DFT results

PET-OMat-S (machine-learned potential) gives MgLaNi₂Sb₂ [P3̄m1] (remark: without LO-TO splitting) a highest optical phonon frequency at Γ of 245 cm^-1.